{"formula": "F6NaRhTl2", "sg": "Fm-3m, cubic", "xc": "DFT (LDA)", "remark": "doubtful", "hole mass (harmonic mean over directions) [m_e]": 7.576}